Within MACE-MPA-0 (machine-learned potential), Nb4B2GeSe (P-6m2, No. 187) is found to have a bulk modulus of 148 GPa.